DFT results

Crystal & Symmetry & Method & Remark & Result \\
\hline
hexagonal W$_{2}$Mn$_{3}$Ge (tungsten manganese germanide) & #194 & r2SCAN & - & formation energy from the elements 0.03 eV atom⁻¹ \\
I-42d AgAlSe2(110) on Fm-3m CaO(100) & - & r2SCAN+rVV10 with HSE06 band edges & - & barrier height for holes going from AgAlSe$_{2}$ to CaO 0.531 eV; barrier height for electrons going from CaO to AgAlSe$_{2}$ -2.47 eV \\
tetragonal MoSi$_{2}$(101) deposited on tetragonal GeO$_{2}$(110), lattice match 3 & - & r2SCAN+rVV10 with HSE06 band edges & this method failed a lab check: a barrier's change between two metals on one substrate & Schottky barrier Φ$_{n}$ 0.383 eV; Schottky barrier Φ$_{p}$ 3.37 eV \\
tetragonal Sr$_{2}$Nb$_{5}$O$_{9}$(001)/cubic SrO(100) junction & - & r2SCAN+rVV10 & this method failed a lab check: work of separation & work of separation 1.10 J/m^2 \\
I41/amd HfSiO4(110) on P4/nmm BaHfN2(001) & - & r2SCAN+rVV10 & - & work of separation 0.377 J/m^2; shortest interatomic distance across the interface 2.89 Å; interface dipole potential step ΔV 0.976 eV \\
cubic TaN(100)/cubic NaF(100) junction & - & r2SCAN+rVV10 & - & shortest interatomic distance across the interface 2.28 Å; interface dipole potential step ΔV 2.86 eV \\
hexagonal WC(10-10)/hexagonal AlN(10-10) junction & - & r2SCAN+rVV10 & - & shortest interatomic distance across the interface 1.57 Å; interface dipole potential step ΔV 1.45 eV \\
cubic LaS(100)/α2-Ti$_{3}$Al(0001) junction & - & r2SCAN+rVV10 & - & work of separation 1.85 J/m^2; shortest interatomic distance across the interface 2.53 Å; contact potential across the interface -2.38 eV \\